Computed values

gas-phase dissociation Mg(SiMe3)Cl⁺ → MgCl + SiMe3⁺; ωB97M-V//ωB97X-D3(BJ) (remark: not checked against measurements); D(0 K): 0.58 eV
breakup of the loosely bound anionic complex InF₃(CO)⁻ into free F⁻ and neutral InF₂(CO) in vacuum; ωB97M-V//ωB97X-D3(BJ) (remark: not checked against measurements); D(0 K): 3.40 eV
gas-phase dissociation SbMe2(NEtMe)⁺ → SbMe2 + NEtMe⁺ (rearranged); ωB97M-V//ωB97X-D3(BJ) (remark: not checked against measurements); D(0 K): 0.21 eV
gas-phase dissociation Te(NH2)(NHtBu)⁺ → Te(NHtBu) + NH2⁺; ωB97M-V//ωB97X-D3(BJ) (remark: not checked against measurements; the ion is at best metastable); D(0 K): 6.09 eV